First-principles data

At the r2SCAN meta-GGA level, tetragonal sodium gadolinium double tungstate in I-4, tetragonal shows a volume of 12.9 Å³/atom.
At the r2SCAN meta-GGA level, URuSb (uranium ruthenium antimonide) in P-62m, hexagonal shows a density of 12.08 g/cm³, an energy above competing phases of 30 meV/atom, a cohesive energy of 5.28 eV/atom and a states at Fermi level of 0.65 per eV per atom.
At the r2SCAN+rVV10 level, LaAgCd₂Te₄ (lanthanum silver cadmium telluride) in P3m1, trigonal shows an energy of formation of -0.83 eV/atom.
At the r2SCANh level, manganese fluosilicate (MnSiF₆) in P312, trigonal shows an energy of formation of -3.32 eV/atom.
According to r2SCAN meta-GGA, K₄Ag₂O (potassium silver oxide) in I4/mmm, tetragonal has a theoretical least direct gap of 1.04 eV.
According to r2SCAN meta-GGA, CuLaSrTlO₅ in Aem2, orthorhombic has an energy of formation of -2.12 eV/atom.
According to DFT (PBE), trisodium thioantimonite (Na₃SbS₃) in R3c, rhombohedral has a bulk modulus of 18 GPa.
According to DFT (PBE), NiVSe (nickel vanadium selenide) in Pnma, orthorhombic (treated as non-magnetic) has a density of 7.81 g/cm³, a cohesive energy of 4.37 eV/atom and a states at Fermi level of 1.18 per eV per atom.